Computed values

HSE06 on r²SCAN geometries predicts that an O atom (bonded to 3 Ga; 3.03 Å from the defect) at an O vacancy with one H 2.2 Å away (charge -1; as H on metal; the missing O was bonded to 3 Ga; the metals nearest to the vacant site are Ga at 1.5 Å, Ga at 1.6 Å, Ga at 2.2 Å, In at 3.2 Å and Ga at 3.4 Å) in amorphous indium gallium oxide with an atomic In:Ga ratio of 1:5 (remark: such values missed their lab check; a learned potential made the glass; metals trap two of the electrons, and in HSE06 such forms are almost never as stable as charge +1) has a quadrupole coupling C_Q of ¹⁷O of 5.01 MHz.